Calculated properties

We ran HSE06 on LuCuSe$_{2}$ (P3m1) and found that its calculated E$_{gap}$ is 2.1 eV.
When Ba$_{2}$LaAsO$_{6}$ (Fm$\bar{3}$m) is calculated with HSE06, the calculated E$_{gap}$ is 5.7 eV.
We ran HSE06 on K$_{3}$BeF$_{5}$ (I4/mcm) and found that its calculated E$_{gap}$ is 8.8 eV.
When rhombohedral RbK2Au3P2 (R-3m) is calculated with HSE06, the calculated E$_{gap}$ is 1.7 eV.